Simulation summary

We ran r2SCAN-D4//ωB97X-D3(BJ) on the product adduct in the gas-phase ligand-exchange reaction of SnH2(CH3)2 with AlH3 to give SnH3(CH3) and AlH2(CH3) (singlet) (remark: not checked against measurements) and found that its enthalpy at 298 K with respect to the infinitely separated reactants is -60.2 kJ/mol. When the pre-reaction complex of the gas-phase ligand exchange TaH2(CH3O)3 + BH3 → TaH3(CH3O)2 + BH2OCH3 (singlet) is calculated with PBE0-D3(BJ)//ωB97X-D3(BJ) (remark: not checked against measurements), the enthalpy at 298 K with respect to the infinitely separated reactants is -185.8 kJ/mol. We ran ωB97M-V//ωB97X-D3(BJ) on the pre-reaction complex of the gas-phase ligand exchange TiH3Cl + SiH4 → TiH4 + SiH3Cl (singlet) (remark: not checked against measurements) and found that its enthalpy at 298 K with respect to the infinitely separated reactants is -22.8 kJ/mol. We ran PBE0-D3(BJ)//ωB97X-D3(BJ) on the reactant complex of the gas-phase ligand exchange PtH(MeCp)(CH3)2 + AlH3 → PtH2(MeCp)(CH3) + AlH2(CH3) (singlet) (remark: not checked against measurements) and found that its enthalpy at 298 K with respect to the infinitely separated reactants is -65.5 kJ/mol. We ran ωB97M-V//ωB97X-D3(BJ) on the reactant complex of the gas-phase ligand exchange MoCp2Cl2 + BH3 → MoHCp2Cl + BH2Cl (singlet) (remark: not checked against measurements) and found that its enthalpy at 298 K with respect to the infinitely separated reactants is -80.2 kJ/mol. We ran ωB97M-V//ωB97X-D3(BJ) on the product adduct in the gas-phase ligand-exchange reaction of GaF3 with SiH2I2 to give GaF2I and SiH2FI (singlet) (remark: not checked against measurements) and found that its enthalpy at 298 K with respect to the infinitely separated reactants is -161.0 kJ/mol. We ran PBE0-D3(BJ)//ωB97X-D3(BJ) on the reactant complex of the gas-phase abstraction Ni(dmap)2 + CH3 → Ni(CH3N(CH3)CH2CH(CH2)O)(dmap) + CH4 (doublet; dmap: 1-dimethylamino-2-propoxide) (remark: not checked against measurements) and found that its enthalpy at 298 K with respect to the infinitely separated reactants is -10.5 kJ/mol. When the reactant complex of the gas-phase abstraction Ru(EtCp)(dmpd) + F → Ru(CH3C(CH2)CHC(CH2)CH2)(EtCp) + HF (doublet; dmpd: 2,4-dimethylpentadienyl) is calculated with PW6B95-D3(BJ)//ωB97X-D3(BJ) (remark: not checked against measurements), the enthalpy at 298 K with respect to the infinitely separated reactants is -233.9 kJ/mol.